{"formula": "trigonal RbIrS2", "sg": "P-3m1", "xc": "r2SCAN+D3(BJ)", "hole mass (harmonic mean over directions) [m_e]": 0.938}
{"formula": "monoclinic Pb2Zn4SSe5", "sg": "Cm", "xc": "PET-MAD-S 1.6 (machine-learned potential)", "energy of formation [eV/atom]": -0.72}
{"formula": "monoclinic Pb2GeSe4", "sg": "P21/m", "xc": "MS1", "remark": "doubtful: it includes the strain energy of another functional's geometry", "energy of formation [eV/atom]": -0.36}
{"formula": "tetragonal ZnAc2O4", "sg": "I4/mmm", "case": "+0.5% (001) biaxial strain", "xc": "HSE06", "volume [Å³/atom]": 14.9}
{"formula": "Nb2TiVO8", "sg": "Cmmm", "xc": "PET-OMat-S (machine-learned potential)", "remark": "without LO-TO splitting", "top optical phonon [cm-1]": 694}
{"formula": "rhombohedral Mo3Co2Cu3", "sg": "R32", "xc": "MACE-MPA-0 (machine-learned potential)", "volume [Å³/atom]": 13.3}
{"formula": "rhombohedral PbTiO3", "sg": "R-3c", "xc": "PBEsol", "energy of formation [eV/atom]": -2.35, "experiment": "PbTiO3 (P4mm): formation enthalpy = -1195 kJ/mol (298 K)"}
{"formula": "monoclinic Pb3Be3S2Se4", "sg": "Cm", "case": "+0.75% uniaxial strain parallel to [010]", "xc": "PBEsol", "median energy of the optical transitions [eV]": 4.098, "energy relative to the unstrained cell [meV/atom]": 0.243, "uniaxial stress, positive in tension [GPa]": 0.450}